DFT results

When wz-AlN with a cation-site La concentration of 8.33% (single-domain, fully relaxed Al44La4N48 supercell, one special quasi-random structure) is calculated with r²SCAN+rVV10 (remark: not checked against measurements), the C11 is 337 GPa, the C12 is 137 GPa, the C13 is 109 GPa, the C33 is 337 GPa and the C44 is 98 GPa.

We ran transition-state theory on optB88-vdW//r²SCAN+rVV10 on the reaction MoO2Cl2 → MoO2Cl* + Cl* at a full inhibitor layer of trimethoxy(propyl)silane (bound by Si(nPr)(OMe)3 → SiC6H15O3* + ½ H2; 1.9 per nm²), less one molecule per cell, on clean (0001) surface of ruthenium (1.57 nm² supercell, gas pressure 10 Pa) (remark: not checked against measurements; an upper limit; with estimated vibrations) and found that its log10 of the net rate per site in s⁻¹ at 250 °C, ignoring competing reactions is 4.2, its log10 of the net rate per site in s⁻¹ at 400 °C, ignoring competing reactions is 4.2 and its log10 of the net rate per site in s⁻¹ at 550 °C, ignoring competing reactions is 4.1.

We ran ωB97X-D3(BJ) on the gas-phase ligand exchange Cu(acac)2 + SiH3N(CH3)2 → Cu(N(CH3)2)(acac) + SiH3OC(CH3)(CHC(CH3)(O)) (acac: acetylacetonate) and found that its Cu-N bond length in the first product (bond formed by the reaction) is 1.81 angstrom, its MBO(Cu–N) for the new bond in the first product is 1.02 and its Hirshfeld charge of Cu in the first product is 0.49 e.

We ran RPBE ΔSCF on r²SCAN+rVV10 geometries on a C atom (in C6H5CoO; bonded to O and Co, and to 3 W of the surface) of the adsorbed product of the step CoCp(CO)2 → Co(C5H5)(CO)* + CO* on pristine tungsten (110) substrate (adsorbed at an areal density of 0.88/nm²) (remark: not checked against measurements; the product may have lower forms) and found that its vacuum-referenced C 1s binding-energy shift ΔEb (adsorbate-free work function φ added) from C attached to O and Co in gaseous (η⁵-C₅H₅)Co(CO)₂ is -3.34 eV.

We ran B2GP-PLYP-D3(BJ)//ωB97X-D3(BJ) on gaseous TiClBr⁻ (quartet, anion of: bromochlorotitanium) (remark: a ground state's spin is unsure; the ion may have a lower form) and found that its electronic energy of the doublet relative to the quartet is 0.08 eV.

When a Ti_Al center in titanium trialuminide (Al3Ti) (No. 139) (Strukturbericht D022, Wyckoff position of multiplicity 4, point symmetry -4m2) is calculated with PBEsol + dilute-defect thermodynamics with r²SCAN vibrations (remark: not checked against measurements), the lg cd at thermal equilibrium, 400 °C, stoichiometric material, cd per lattice site is -12.4, the log10 ceq (per lattice site) at 400 °C, Al-rich by 0.2 at.% is -19.0 and the log10 ceq (per lattice site) at 400 °C, Ti-rich by 0.2 at.% is -5.8.

We ran PBEsol on HSE06 geometries on B on Ge's site next to a vacancy of Si in zinc-blende SiGe (F-43m) (an ordered alloy, charge -1, spin 1, about C3v symmetry, nucleus: Si with 4 Ge at 2.40 to 2.41 Å, 6.2 Å from the atom with the most spin, mean of 6 alike) (remark: the ground state is unsure; the isotropic part lacks core polarization) and found that its isotropic hyperfine constant a(²⁹Si) is -5.48 MHz and its anisotropic HF interaction constant b for ²⁹Si (defined by A∥ = a + 2b) is -1.14 MHz.

We ran transition-state theory on r²SCAN+rVV10 on the reaction H2S(g) → SH* + H* (dissociative adsorption) at the two atoms of one dimer (bare Si and bare Si) on otherwise H-saturated Si(001)(2×1) (2.36 nm² surface cell) (remark: this method missed its lab check on barriers) and found that its log10(rate/s⁻¹) per free site from the gas at 1 Torr, 1000 °C is 4.7.

We ran PBEsol on RP-phase Ca2TiO4 ((001) film at -2% biaxial strain, space group Pbca, the ideal Ruddlesden-Popper cell's axes a ≤ b, single domain at 0 K and fixed strain) (remark: the same calculation in r2SCAN+rVV10 missed its lab check) and found that its out-of-plane dielectric constant between fields of ±1 MV/cm is 19.9, its induced OOP polarization at a bias field of 1 MV/cm is 1.68 μC cm⁻² and its out-of-plane energy storage density at 1 MV/cm is 0.84 J/cm³.

We ran ωB97M-V//ωB97X-D3(BJ) on the gas-phase dissociation GaMeBr2⁻ → GaBr2 + CH3⁻ (remark: not checked against measurements) and found that its fragmentation energy at 0 K is 4.32 eV.

When ZnCl2(a) → ZnCl(a) + Cl(a) on the Cu(111) facet is calculated with rev-vdW-DF2 (remark: the saddle is mainly another motion than the bond's breaking), the dTS(Zn-Cl), breaking bond is 2.42 angstrom, the absolute value of the transition-state imaginary frequency, frozen slab is 21 cm⁻¹, the total net Bader charge of the adsorbed species in the TS geometry is -0.36 e and the ΔE_ZPE‡ for the forward reaction is 0.00 eV.

We ran PBE0-D3(BJ)//ωB97X-D3(BJ) on the gas-phase dissociative ionization e⁻ + VO(OMe)3 → V(OMe)3 + O⁺ + 2 e⁻ (remark: not checked against measurements) and found that its thermodynamic threshold (T = 0 K) is 19.73 eV.

We ran ωB97X-D3(BJ) on the transition state of the gas-phase ligand exchange TaBr5 + SiH3N(CH3)2 → Ta(N(CH3)2)Br4 + SiH3Br (singlet pathway) and found that its d(Ta–Br) of the breaking bond is 2.71 angstrom, its Mayer bond order for the Ta-Br bond being cleaved is 0.55, its d(Si–N) of the breaking bond is 2.23 angstrom, its Mayer bond order for the Si-N bond being cleaved is 0.41, its incipient Ta–N bond distance is 2.13 angstrom and its Ta–N Mayer bond order (forming bond) is 0.73.

When the reaction SiH2Cl2* → SiH2Cl* + Cl* on Si-terminated CoSi2(111) precovered with 6.3 CH2CHCH2 per nm² (surface cell area 1.12 nm²) is calculated with r²SCAN+rVV10//rev-vdW-DF2 (remark: the same calculation in rev-vdW-DF2 missed its lab check on clean surfaces' barriers; the layer rearranges into a higher form than its reference, and a lower one may exist; the search may have missed a lower arrangement of the layer; the clean surface was searched harder than the layer; only an estimate, as no saddle converged; it binds differently on the clean surface), the transition-state energy relative to that on the clean surface, both referenced to the gas phase is 6.51 eV.

We ran r²SCAN+rVV10 on one Ru atom on substrate-free graphene with a hexagonal six-atom vacancy whose 6 undercoordinated edge atoms are exchanged for N (at its energetically most favourable site) and found that its perpendicular distance from the mid-plane of the sheet is 0.00 angstrom, its Bader charge of Ru is 0.91 e and its d_min(Ru–N) is 2.00 angstrom.

When solid Co(C6H10)(C5H5) (C6H10 has SMILES C=CCCC=C) (molecular crystal, space group Pc, 2 formula units per primitive cell, an ordered model of a disordered crystal) is calculated with rev-vdW-DF2 (remark: this method missed its lab check on differences between like compounds; this functional's sublimation energies depend on the pseudopotentials), the vibrationless sublimation energy Δ_subE at 0 K is 89.6 kJ mol⁻¹, the Δ_subH at 298 K (approximated by static Δ_subE − 2RT) is 84.6 kJ mol⁻¹, the E_coh (relative to isolated molecules at the in-crystal geometry) is 90.9 kJ mol⁻¹ and the molecular relaxation energy (gas-phase minimum minus isolated molecule at its crystal geometry) is -1.3 kJ mol⁻¹.

We ran HSE06 on r²SCAN geometries on a Ga atom (bonded to 4 O; 3.42 Å from the defect) at interstitial H (charge -1; as H on metal; nearest metals In at 1.8 Å, In at 1.9 Å, Zn at 2.6 Å, Ga at 2.8 Å and In at 3.4 Å) in low-density a-InGaZnO4 model with ρ = 5.24 g·cm⁻³ (remark: such values missed their lab check; a learned potential made the glass; usually not the lowest form at this charge; includes a lasting rearrangement of the glass) and found that its C_Q(⁷¹Ga) is 13.4 MHz.

We ran ωB97X-D3(BJ) on the reactant complex of the gas-phase addition MoO2F2 + CH3OH → Mo(OHCH2O)(OH)F2 (singlet) and found that its entropy relative to the separated reactants at 298 K and 1 bar is -154.5 J/(mol K), its Mo···O separation in the additional bonding contact between the reactants is 2.26 angstrom, its Mo-O Mayer bond order (extra bond between the reactants) is 0.31 and its net Hirshfeld charge on the first reactant moiety is -0.23 e.

We ran HSE06 on Ge on Si's site next to N on O's site in alpha-quartz SiO2 (P3221) (charge 0, spin 1/2, about C1 symmetry, nucleus: O with 1 Si at 1.61 Å and 1 Ge at 1.73 Å, 2.84 Å from the atom with the most spin) and found that its ¹⁷O hyperfine coupling (Axx + Ayy + Azz)/3 is -8.50 MHz, its ¹⁷O dipolar hyperfine coupling T (A∥ = a_iso + 2T) is -3.37 MHz, its e²qQ/h for ¹⁷O is -6.48 MHz, its η is 0.34, its atomic spin population (Voronoi partitioning) is 0.017 electrons and its atomic s spin population ρs (PAW sphere) is 0.001 electrons.

When a vacuum-separated ZrO2 (-111) slab containing 8 cation layers and constructed from the monoclinic structure (space group P21/c) (exchange of one O for 2 F on both faces, 4 per face per 44 Å² cell) is calculated with r²SCAN+rVV10 (remark: not checked against measurements), the average bond length d of surface F atoms with 1 cation neighbor is 1.89 angstrom, the average atoms-in-molecules (AIM) charge per surface F atom bonded to 1 cation is -0.65 e, the mean d(M–F_2c) at the surface is 2.15 angstrom, the mean net Bader charge of surface F coordinated to 2 metal atoms is -0.74 e, the mean d(M–F_3c) at the surface is 2.28 angstrom and the mean net Bader charge of surface F coordinated to 3 metal atoms is -0.78 e.

We ran HSE06-D3(BJ)//r²SCAN+rVV10 on the reaction Mo(CO)6 → MoC6O6(NH2)* (in which the surface's Si-N bond parts, with what it took from the surface in brackets) at a full inhibitor layer of butylamine (bound by BuNH2 → C4H11N*; 1.7 per nm²), less one molecule per cell, on amorphous Si3N4 with surface densities of 4.3 NH2 and 4.3 NH per nm² (1.16 nm² supercell) (remark: not checked against measurements; its edge-sharing tetrahedra may be unusually reactive; one patch of a glass that a learned potential made; the slab has a lower form) and found that its ΔE‡ relative to the separated reactants is 0.54 eV, its activation barrier from the adsorbed state is 1.25 eV, its ΔETS, inhibited minus uninhibited surface, each at its best site is -0.34 eV and its energy of the adsorbed products relative to the separated reactants is -0.91 eV.

We ran LC-ωPBE-D3(BJ)/SMD//B3LYP-D4 on the aqueous cleavage of the Ge-Si bond of GeH3-SiH3 (a cluster model of SiGe) by F⁻ (3 further explicit waters, etchant at 1 mol/L, direct path with no adduct) (remark: this method missed its lab check; ωB97M-V's barriers for Ge and SiGe are far above those from measured etch rates) and found that its ΔG‡ at 25 °C (maximum rise in G from the reactants or any prior minimum) is 180.2 kJ mol⁻¹ and its log10 of the reaction rate per bond in 1/s from the Eyring equation at 25 °C with 1 M etchant is -18.8.

When the bond-breaking step MoO(C6H6)* → Mo(C6H6)* + O* on oxygen-precovered molybdenum (110), 10.7 O nm⁻² (surface cell area 1.12 nm²) is calculated with harmonic transition-state theory on optB88-vdW//rev-vdW-DF2 (remark: the same calculation in rev-vdW-DF2 missed its lab check on clean surfaces' barriers; the layer rearranges into a higher form than its reference, and a lower one may exist; the layer has a lower arrangement that the search missed; the barrier may be far too high, as the path may not begin at the reactant's lowest pose; only an estimate, as no saddle converged; may be too fast, as any rise to the separated fragments isn't counted), the lg(k_fwd/s⁻¹) at 200 °C is -4.1, the lg(k_fwd/s⁻¹) at 300 °C is -1.1 and the lg(k_fwd/s⁻¹) at 400 °C is 0.9.

When an In atom (bonded to 6 O; 4.00 Å from the defect) at an O vacancy (charge 0; the missing O was bonded to 3 In and 1 Ga; nearest metals In at 2.1 Å, In at 2.1 Å, Ga at 2.2 Å, In at 2.4 Å and In at 2.6 Å) in amorphous In-Ga-Zn oxide (In:Ga:Zn = 3:1:1) is calculated with r2SCAN (remark: such values missed their lab check, which had only other elements; a learned potential made the glass; it may ionize in a larger cell), the C_Q(¹¹⁵In) is 257 MHz and the quadrupole asymmetry parameter η is 0.69.